First-principles data

RPBE//rev-vdW-DF2 gives IrCp(CO)2 adsorbed on Ir(111) precovered with 1.2 (Cp) per nm² (A = 1.61 nm²) (remark: the same calculation in rev-vdW-DF2 missed its lab check on clean surfaces; an adsorbate's ring lies on the surface, and has nearly left its metal) an adsorption energy (negative if bound) of -1.08 eV and a change in adsorption energy from the clean surface (positive if weaker) of 0.28 eV.
r2SCAN gives GaAlAs2 (P-4m2) doped with carbon to 3.4×10²⁰ cm⁻³ (3.12% of the gallium sites) (ordered alloy, periodically repeated neutral dopants, lattice constants fixed at the undoped r2SCAN values, no SOC) (remark: not checked against measurements) an energy of the conduction valley at Γ relative to the band edge (undoped host) of 0.074 eV, a change on doping in the energy of the conduction valley at Γ relative to the band edge of 0.003 eV, an energy of the conduction valley at 0.94 of the way from Γ to M relative to the band edge (undoped host) of 0.304 eV and a change on doping in the energy of the conduction valley at 0.94 of the way from Γ to M relative to the band edge of -0.048 eV.
r2SCAN+rVV10//rev-vdW-DF2 gives SiH2CH3 adsorbed on Si-terminated CoSi2(111) precovered with 1.3 iPr-amd per nm² (1.49 nm² cell, iPr-amd: N,N'-diisopropylacetamidinate) (remark: the same calculation in rev-vdW-DF2 missed its lab check on clean surfaces; the clean surface's cell may differ in width) a change in adsorption energy from the clean surface (positive if weaker) of 0.09 eV.
r2SCAN+rVV10 predicts that a free-standing (010) film of 6 cation layers cut from monoclinic (P21/c) Hf0.5Zr0.5O2 (Hf and Zr in alternate planes, with 2 × (O replaced by 2 F) on each face per 27 Å² cell) (remark: the same calculation in HSE06 missed its lab check; the k-mesh can miss a band edge) has an ionisation energy (from the bulk band edge, face with the higher vacuum level) of 9.04 eV and an ionisation energy (from the bulk band edge, face with the lower vacuum level) of 8.22 eV.
PBEsol on rescaled r2SCAN geometries gives cleavage along the (211) plane of calcium oxide (CaO) (Fm-3m, no. 225) (calcium and oxygen in the top layer of each fracture surface, split between planes spaced 0.98 Å apart) (remark: not checked against measurements) a relaxed work of separation (both faces together, in the 1×1 cell) of 3.82 J/m², a rigid work of separation (both faces together, unrelaxed) of 6.03 J/m² and a peak traction (in rigid separation, estimated at r2SCAN's peak opening) of 29.4 GPa.
PBEsol on HSE06 geometries predicts that Al on In's site next to Zn on In's site in bixbyite In2O3 (Ia-3) (charge 0, spin 1/2, on the In site with 6 O at a mean 2.18 Å and the In site with 6 O at a mean 2.19 Å, about C1 symmetry, nucleus: Al with 6 O at 1.91 to 2.02 Å, part of the defect, 1.99 Å from the atom with the most spin) (remark: a lower, rearranged state exists) has a quadrupole coupling eQVzz/h of ²⁷Al of 4.41 MHz and a net spin on the atom (in its Voronoi cell) of -0.007 electrons.
r2SCAN+rVV10 predicts that an Al atom (bonded to O and 2 C, and to O of the surface) of intact adsorbed AlMe2(OiPr) on bare m-HfO2(001) surface (θ = 0.95 nm⁻²) (remark: the surface is metastable, as it has a lower form; at best metastable, as a reacted form is lower; a bond of the surface opens) has a bond length Al-O of 1.90 Å, a shortest bond length Al-C of 1.95 Å, a longest bond length Al-C of 1.99 Å, a bond length Al-O (to the surface) of 1.79 Å and a height above the adsorbate-free surface's top heavy atom of 1.5 Å.
HSE06 predicts that polar o-HfO2 co-doped on the cation sublattice with Ca (6.25%) and W (6.25%) (stress-free, Hf28Ca2W2O64 SQS supercell, one configuration) has a mean static permittivity (at fixed strain) of 22.7, a static permittivity along the long axis a (at fixed strain) of 19.4, a static permittivity along b (at fixed strain) of 24.8 and a static permittivity along the polar axis c (at fixed strain) of 23.8.